DFT results

## O4Pa2S (R-3m)
HSE06 results
calculated minimum vertical gap between the valence and conduction bands: 2.56 eV

## intermetallic Ce3MnBi5 (P63/mcm)
PBE results
calculated E_gap: 0.00 eV